Calculated properties

When a silicon-on-nitrogen substitution in GaN (net spin 0 μB at charge +5 and 1 μB at charge +4) is calculated with HSE (remark: it has rearranged away from the named sites; one charge is never the lowest (negative U); the same atoms are lower as another defect; an unsure charge correction; such energies were too low in their lab check), the vertical emission energy if radiative (electron capture at charge +5) is 1.39 eV, the vertical photoionization energy (electron release from charge +4) is 3.18 eV and the vertical photoionization energy (hole release from charge +5) is 1.82 eV.
We ran HSE on silicon on the nitrogen site in beta-Si₃N₄ (on the N site with 3 Si neighbours at a mean 1.74 Å, net spin 1 μB at charge 0 and 0 μB at charge -1, in a metastable form at charge 0) (remark: one charge is never the lowest (negative U); such energies were too low in their lab check) and found that its vertical emission energy if radiative (electron capture at charge 0) is 2.11 eV, its vertical photoionization energy (electron release from charge -1) is 4.31 eV, its vertical emission energy if radiative (hole capture at charge -1) is 1.46 eV and its vertical photoionization energy (hole release from charge 0) is 3.66 eV.
We ran HISS on a rhodium-on-aluminum substitution in alpha-Al₂O₃ (space group R3̄c) (net spin 1 μB at charge -1 and 2 μB at charge -2) (remark: such values missed their lab check) and found that its vertical emission energy if radiative (electron capture at charge -1) is 0.91 eV, its vertical photoionization energy (electron release from charge -2) is 4.38 eV, its vertical emission energy if radiative (hole capture at charge -2) is 5.06 eV and its vertical photoionization energy (hole release from charge -1) is 8.54 eV.
When a silver-on-silicon substitution in 4H-SiC (on the hexagonal site of Si, net spin 2 μB at charge -1 and 1 μB at charge -2) is calculated with HISS (remark: the spin is unsure; such values missed their lab check), the vertical emission energy if radiative (electron capture at charge -1) is 1.07 eV, the vertical photoionization energy (electron release from charge -2) is 1.69 eV, the vertical emission energy if radiative (hole capture at charge -2) is 2.00 eV and the vertical photoionization energy (hole release from charge -1) is 2.61 eV.
When a sulfur-on-oxygen substitution in monoclinic HfO₂ (on the O site with 3 Hf neighbours at a mean 2.08 Å, net spin 0 μB at charge +4 and 1 μB at charge +3, in a metastable form at charge +3) is calculated with HSE (remark: it has rearranged away from the named sites; the same atoms are lower as another defect; one charge is never the lowest (negative U); such energies were too low in their lab check), the vertical emission energy if radiative (electron capture at charge +4) is 1.79 eV.
We ran HISS on a complex of a fluorine interstitial defect and a hydrogen interstitial defect in low quartz (SiO₂) (net spin 1 μB at charge +1 and 0 μB at charge 0, in a metastable form at charge +1) (remark: such values missed their lab check) and found that its vertical emission energy if radiative (electron capture at charge +1) is 6.59 eV and its vertical photoionization energy (hole release from charge +1) is 2.38 eV.
When a vacancy of N in wurtzite AlN (space group P63mc) (net spin 1 μB at charge +2 and 0 μB at charge +1) is calculated with DD-r2SCAN (remark: such values missed their lab check), the vertical emission energy if radiative (electron capture at charge +2) is 3.84 eV, the vertical photoionization energy (electron release from charge +1) is 6.24 eV, the vertical emission energy if radiative (hole capture at charge +1) is 0.40 eV and the vertical photoionization energy (hole release from charge +2) is 2.81 eV.
When a cadmium interstitial defect in Si (net spin 1 μB at charge +1 and 0 μB at charge 0, in a metastable form at charge +1) is calculated with DD-r2SCAN (remark: one charge is never the lowest (negative U); such values missed their lab check), the vertical emission energy if radiative (electron capture at charge +1) is 0.50 eV and the vertical photoionization energy (hole release from charge +1) is 0.65 eV.
We ran HISS on a germanium-on-zirconium substitution in baddeleyite (ZrO₂) (net spin 1 μB at charge -1 and 0 μB at charge -2) (remark: one charge is never the lowest (negative U); the host also self-traps holes; such values missed their lab check) and found that its vertical emission energy if radiative (hole capture at charge -2) is 2.88 eV and its vertical photoionization energy (hole release from charge -1) is 5.41 eV.
We ran HSE on a chromium-on-gallium substitution in monoclinic Ga₂O₃ (on the Ga site with 4 O neighbours at a mean 1.84 Å, net spin 1 μB at charge +2 and 2 μB at charge +1, in a metastable form at charge +1) (remark: such energies were too low in their lab check) and found that its vertical emission energy if radiative (electron capture at charge +2) is 1.93 eV.
We ran HSE on S on O's site in bixbyite In2O3 (space group Ia-3) (net spin 1 μB at charge +1 and 0 μB at charge 0) (remark: one charge is never the lowest (negative U); such energies were too low in their lab check) and found that its vertical emission energy if radiative (electron capture at charge +1) is 0.26 eV and its vertical photoionization energy (electron release from charge 0) is 2.43 eV.
When a vanadium interstitial defect in zinc-blende SiGe (space group F4̄3m) (an ordered alloy, net spin 3 μB at charge +2 and 4 μB at charge +1) is calculated with DD-r2SCAN (remark: such values missed their lab check), the vertical emission energy if radiative (electron capture at charge +2) is 0.68 eV, the vertical photoionization energy (electron release from charge +1) is 0.70 eV, the vertical emission energy if radiative (hole capture at charge +1) is 0.39 eV and the vertical photoionization energy (hole release from charge +2) is 0.42 eV.
When a zinc-on-silicon substitution in sinoite (Si₂N₂O) (net spin 3 μB at charge +1 and 2 μB at charge 0, in a metastable form at charge 0) is calculated with HISS (remark: the spin is unsure; such values missed their lab check), the vertical emission energy if radiative (electron capture at charge +1) is 5.33 eV, the vertical photoionization energy (electron release from charge 0) is 7.42 eV and the vertical photoionization energy (hole release from charge +1) is 2.10 eV.
We ran r²SCAN on interstitial Ti in diamond-cubic Ge (space group Fd-3m) (net spin 2 μB at charge +2 and 3 μB at charge +1) (remark: one charge would lose its carrier to a band; such energies were too low in their lab check) and found that its vertical emission energy if radiative (electron capture at charge +2) is 0.45 eV.
When the zinc vacancy in InGaZnO₄ (space group P2/m) (with its cations ordered, net spin 1 μB at charge +1 and 0 μB at charge 0) is calculated with r²SCAN (remark: one charge is never the lowest (negative U); such energies were too low in their lab check), the vertical emission energy if radiative (electron capture at charge +1) is 0.19 eV and the vertical photoionization energy (hole release from charge +1) is 1.60 eV.